monoclinic Na2HfBr6 [No. 12] by DFT-r2SCAN → static dielectric constant 7